Calculated properties

As1 La2 O2 (space group I4/mmm) | HSE | heat of formation -2.77 eV atom⁻¹